DFT results

| formula | system | functional | remark | result |
|---|---|---|---|---|
| amorphous InGaZnO$_4$ surface with OH at an areal density of 6.9 nm⁻² | surface Zn atom (bonded to 3 O, and to S of the adsorbate; 3.3 Å below the adsorbate-free surface's top heavy atom) beside reacted H2S (split into SH (on Zn) and H (on O)), adsorbed at an areal density of 0.86/nm² | r2SCAN on r2SCAN+rVV10 geometries | one small patch, and a learned potential made the glass; the surface is metastable, as it has a lower form; other products may be lower | atoms-in-molecules (AIM) charge on Zn in the ground state 1.17 e; final-state Bader charge of Zn, including the core-hole charge 1.73 e |
| zinc oxide (ZnO) | Y on the Zn site, charge +1, atom: Zn with 4 O at 1.94 to 2.01 Å, 3.2 Å from the defect | DFT (r2SCAN) | - | QTAIM atomic charge of Zn in the ground state 1.27 e; change in Zn Bader charge relative to the perfect crystal 0.00 e |